First-principles data

Within r²SCAN+rVV10, a (100)-oriented Ta$_4$Cr surface (I4/m) (3.6 Å film) is found to have a work function of 4.09 eV.
The (100) surface of TiCoGe (Pnma) (9.2 Å film) was studied in BEEF-vdW, where its work function equals 3.22 eV.
Within PBEsol, a (100)-oriented MgLaPt surface (P4/nmm) (4.2 Å film) is found to have a work function of 2.47 eV.
a (001)-oriented CrRu$_3$ surface (Pmmn) (13.8 Å film) was studied in mBEEF, where its work function equals 4.68 eV.
Within HSE06, a (001) film of CrAl$_2$ (about 12 Å thick, with In for the outermost Al) (remark: doubtful) is found to have a work function of 4.38 eV.
Within r2SCAN, a (11-20)-oriented Ti$_4$GaC$_2$S surface (P-6m2) (7.8 Å film) is found to have a work function of 3.32 eV.
a (100)-oriented ScIrGa surface (Pnma) (12.6 Å film) was studied in r2SCAN, where its work function equals 3.12 eV.
a (100)-oriented TiNi$_8$ surface (I4/mmm) (3.7 Å film) was studied in r2SCAN, where its work function equals 4.40 eV.
Within PBEsol, a (101)-oriented Nb$_2$WSi$_2$ surface (P4/mbm) (9.3 Å film) is found to have a work function of 4.06 eV.
a (10-11)-oriented Nb$_3$N$_2$ surface (R-3c) (6.5 Å film) was studied in HSE06, where its work function equals 3.18 eV.
Within HISS, a (001) film of Rh$_3$Ni$_4$ (about 12 Å thick ({100} on the underlying cubic axes), with Ru for the outermost Rh) (remark: doubtful) is found to have a work function of 4.56 eV.
A (001) film of HfTi$_2$Sb (about 8 Å thick (on the ordered crystal's own axes), with Nb for the outermost Ti) was studied in HSE06, where its work function equals 4.23 eV.
Within optB88-vdW, a (001)-oriented PtCu$_2$ surface (I4$_1$/amd) (11.1 Å film) is found to have a work function of 5.28 eV.
a (010)-oriented LaMoO$_4$ surface (C2/c) (17.2 Å film) was studied in PBEsol, where its work function equals 3.44 eV.
Within PBEsol, a (110)-oriented NbPd$_2$ surface (I4/mmm) (7.1 Å film) is found to have a work function of 4.71 eV.
a (100)-oriented TiAl$_5$ surface (C2/m) (11.7 Å film) was studied in vdW-DF-cx, where its work function equals 4.11 eV.